DFT results

According to PBEsol, monoclinic In2AlN2As (Pm) has a DOS within ~0.4 eV of EF of 0.118 states/eV per atom.
According to PBEsol, orthorhombic VTaS4 (Cmmm) has a DOS within ~0.4 eV of EF of 0.634 states/eV per atom, an electron spin polarization in an energy window around EF of 14.25 % and a largest atomic spin magnetic moment of 0.400 μB.
At the optB88-vdW level, rhombohedral ordered Zr0.5Ti0.5N (R-3m) shows a DOS within ~0.4 eV of EF of 0.363 states/eV per atom.
According to PBE+rVV10L, rhombohedral VTaC2 (R-3m) has a DOS within ~0.4 eV of EF of 0.418 states/eV per atom.
At the MS2 level, MoN (P63/mmc) shows a DOS within ~0.4 eV of EF of 0.380 states/eV per atom.
According to PBE, rhombohedral LiMgOs2O6 (R32) has a DOS within ~0.4 eV of EF of 0.552 states/eV per atom, a VRH shear modulus G of 72.20 GPa, a polycrystalline Young's modulus (Hill) of 192.1 GPa, a max. Γ phonon freq. (computed cell) of 655.6 cm-1, a VRH Poisson's ratio of 0.330 and a polycrystalline longitudinal elastic wave velocity vl of 5.949 km/s.
At the PBEsol level, HfZrTi2Si8 (Cm) shows a DOS within ~0.4 eV of EF of 0.284 states/eV per atom and a mixing energy relative to HfTiSi4 and ZrTiSi4 in the Amm2 structure of 0.125 meV atom⁻¹.
According to PBEsol, orthorhombic HfV2C3 (Immm) has a DOS within ~0.4 eV of EF of 0.469 states/eV per atom, a polarization-averaged intraband plasma energy of 4.693 eV, a direction-averaged resistivity scaling figure of merit (ρ0λ) of 10.29 10⁻¹⁶ Ω m² and a mixing energy relative to HfC and VC in the Fm-3m structure of 121.3 meV atom⁻¹.
At the WC level, substitutional N on the O site (N_O) in delafossite PdCoO2 (12.5% N doping) shows a DOS within ~0.4 eV of EF of 0.552 states/eV per atom.
According to PBEsol, W substituting for Hf in HfCoSi (F-43m) (1 in 8) (remark: doubtful) has a DOS within ~0.4 eV of EF of 0.932 states/eV per atom.
At the MS2 level, Nb4CN (P21/m) shows a DOS within ~0.4 eV of EF of 0.414 states/eV per atom.
At the PBEsol level, hexagonal Ni2P (P-62m) shows a DOS within ~0.4 eV of EF of 0.529 states/eV per atom.
According to PBE, La2CoNi7Zn2 (P-6m2) has a DOS within ~0.4 eV of EF of 0.896 states/eV per atom, an electron spin polarization in an energy window around EF of -30.15 % and a largest atomic spin magnetic moment of 1.099 μB.
According to PBE, a neutral C-on-Si antisite (site 3 of 3) in V2Si3C5 (P3m1) (40-atom cell) has a DOS within ~0.4 eV of EF of 0.395 states/eV per atom, an electron spin polarization in an energy window around EF of 9.12 % and a largest atomic spin magnetic moment of 0.193 μB.
According to revPBE, NbB2 (Cmmm) has a DOS within ~0.4 eV of EF of 0.340 states/eV per atom.
According to PBE, Hf2CSi (Pmc21) has a DOS within ~0.4 eV of EF of 0.261 states/eV per atom.
At the LDA level, fcc La (Fm-3m) shows a DOS within ~0.4 eV of EF of 1.599 states/eV per atom.
According to PBEsol, substitutional Hf on the Nb site (Hf_Nb) (next to 3 C and 3 N) in hexagonal Nb3CN2 (P-6m2) (1 in every 12 substituted) has a DOS within ~0.4 eV of EF of 0.429 states/eV per atom.
According to LDA, a neutral Se-on-Mo antisite (Se_Mo) in hexagonal TaMoSe4 (P-6m2) (24-site supercell) has a DOS within ~0.4 eV of EF of 0.520 states/eV per atom.
According to PBE, orthorhombic Ru2Pt (Immm) has a DOS within ~0.4 eV of EF of 0.884 states/eV per atom.
At the PBE level, a neutral Sn-site vacancy (V_Sn) in trigonal SnPt2Te6 (P-3m1) (36-site supercell) (remark: doubtful: the average over energy may be far from the value at the Fermi level itself, and can even change the other way) shows a DOS within ~0.4 eV of EF of 0.453 states/eV per atom.
At the PBE level, a neutral Ru vacancy in BiRuO3 (R3c) (30-atom cell) (remark: doubtful) shows a DOS within ~0.4 eV of EF of 0.641 states/eV per atom.
At the r2SCAN level, tetragonal rutile VO2 shows a DOS within ~0.4 eV of EF of 0.461 states/eV per atom, an electron spin polarization in an energy window around EF of 99.48 % and a largest atomic spin magnetic moment of 0.888 μB.
According to LAK, orthorhombic TaV2Mn3Sn2 (Amm2) (remark: doubtful) has a DOS within ~0.4 eV of EF of 0.715 states/eV per atom, an electron spin polarization in an energy window around EF of -7.57 % and a largest atomic spin magnetic moment of 3.175 μB.
According to PBEsol, Pt2Pd2GeSi (Cm) has a DOS within ~0.4 eV of EF of 0.301 states/eV per atom.
According to r2SCAN, substitutional Mn on the Co site (Mn_Co) in trigonal Co2NiSi6 (P-3m1) (25% Mn doping) has a DOS within ~0.4 eV of EF of 0.246 states/eV per atom, an electron spin polarization in an energy window around EF of -8.81 % and a largest atomic spin magnetic moment of 1.930 μB.
At the LDA level, Nb2Si3C5 (Imm2) shows a DOS within ~0.4 eV of EF of 0.490 states/eV per atom.
At the PBE level, substitutional F on the H site (F_H) in trigonal BaGa2H2 (P-3m1) (1 in every 12 substituted) shows a DOS within ~0.4 eV of EF of 0.077 states/eV per atom.
According to r2SCAN, substitutional P on the Se site (P_Se) in a sheet of NbSe2 (12.5% P-doped, at an in-plane biaxial strain of +0.5%) has a DOS within ~0.4 eV of EF of 0.487 states/eV per atom.
According to vdW-DF-C09, a neutral Cu-site vacancy (V_Cu) in hexagonal AlCu (P-6m2) (36-site supercell) (remark: doubtful) has a DOS within ~0.4 eV of EF of 0.227 states/eV per atom.
At the rev-vdW-DF2 level, a neutral Mo-on-Nb antisite in MoNbSe4 (P-6m2) (24-atom cell) shows a DOS within ~0.4 eV of EF of 0.328 states/eV per atom.
At the r2SCAN level, a neutral Hf-on-Ta antisite (site 1 of 3) in Hf2ZrTa3N6 (P3m1) (48-atom cell) shows a DOS within ~0.4 eV of EF of 0.285 states/eV per atom.